DFT results

Formula, System, Theory, Remark, ⁶⁷Zn quadrupolar coupling constant C_Q [MHz]
amorphous InGaZnO4 with a low mass density of 4.75 g cm⁻³, "Zn atom (bonded to 4 O; 3.59 Å from the defect) at an O vacancy (charge +2; the missing O was bonded to 2 In, 1 Ga and 1 Zn; nearest metals Ga at 2.1 Å, In at 2.2 Å, In at 2.7 Å, Zn at 2.9 Å and Ga at 3.1 Å)", HSE06 on r2SCAN geometries, such values missed their lab check; a learned potential made the glass; includes a lasting rearrangement of the glass, -18.2